Calculated properties

Q: What does DFT-r2SCAN give for In2 Sn1 Te1 (I4̄2d, no. 122)?
A: The lattice constant a is 6.674 angstrom and the lattice parameter c is 13.22 angstrom.

Task: estimate the DFT-HSE06 result for the (10-10) surface of Sc2Pt3Sn (P-3m1) (4.0 Å film) (remark: doubtful: it includes the strain energy of another functional's geometry).
Answer: surface formation energy 1.34 J/m^2